Co2HfBGe [I4mm, no. 107] was studied in HISS, where its computed band gap E_g equals 0.00 eV.